DFT results

| formula | symmetry | case | theory | shear modulus μ [GPa] | E-modulus [GPa] | observed |
|---|---|---|---|---|---|---|
| ZnAu2Ag | Pmmn | - | r2SCAN | 15 | 45 | - |
| ZrCo3B2 | P6/mmm | no spin | r2SCAN | 153 | 386 | - |
| PaON | F-43m | - | r2SCAN | 107 | 282 | - |
| NiCr(BO3)2 | R-3 | - | r²SCAN+U | 100 | 255 | - |
| Pd2Sb | Cmc21 | - | r2SCAN | 42 | 114 | - |
| Na3CuZn2As3 | P-62m | - | r²SCAN+rVV10 | 19 | 50 | - |
| Ir6HfScB2 | P4/mmm | - | r2SCAN | 108 | 285 | - |
| Ni3Zr2Hf4 | I4/mcm | - | PBE | 20 | 56 | - |
| EuTaO2N | P4/mmm | - | r2SCAN | 125 | 315 | - |
| Rb2HgO2 | I4/mmm | - | r²SCAN+rVV10 | 13 | 35 | - |
| LuZr4Pb3Se | P-31m | - | r2SCAN | 58 | 146 | - |
| AlYb2Ge2 | P4/mbm | - | r2SCAN | 54.6 | 130 | - |
| Ni2KP | P63/mmc | - | r2SCAN | 27 | 70 | - |
| PtMgEu | Pnma | - | r2SCAN | 29 | 76 | - |
| Pt2CdZn | P4/mmm | - | r2SCAN | 62 | 168 | - |
| SiO2 (silica) | I4/m | - | r2SCAN | 105 | 267 | SiO2 (amorphous, fused quartz): Young's modulus = 70 GPa; SiO2 (amorphous, fused silica): shear modulus = 31.2 GPa (listed as c44 of the isotropic solid) |